Computed values

Ho3Ni3C2 (space group Imm2) by r2SCAN → heat of formation -0.39 eV per atom
Rh4P3Te5 (space group R3, No. 146) by r2SCAN → heat of formation -0.50 eV per atom
calcium carbodiimide (space group R-3m, No. 166) by r2SCAN → heat of formation -1.02 eV per atom; vs observed: formation enthalpy -350.6 kJ/mol (F5_1, 298 K)
TcZrP (space group P-62m, No. 189) by r2SCAN → heat of formation -1.17 eV per atom
Bi2Pd (space group P-3m1, No. 164) by r2SCAN → heat of formation -0.14 eV per atom
ZrLi2I6 (space group R-3, No. 148) by r2SCAN+rVV10 → heat of formation -1.22 eV per atom
hafnium disilicide (space group Cmmm, No. 65) by r2SCAN → heat of formation -0.46 eV per atom
Au3I2Br (space group Cmme, No. 67) by r2SCAN+rVV10 → heat of formation -0.05 eV per atom
Bi2Zr2H (space group P-4m2, No. 115) by r2SCAN+rVV10 → heat of formation -0.49 eV per atom
MgPdPt (space group Cmmm) by r2SCAN → heat of formation -0.65 eV per atom
ZnMg4O5 (space group C2/m, No. 12) by r2SCAN → heat of formation -2.69 eV per atom
hexagonal GaInO3 (space group P63/mmc, No. 194) by vdW-DF-cx → heat of formation -1.82 eV per atom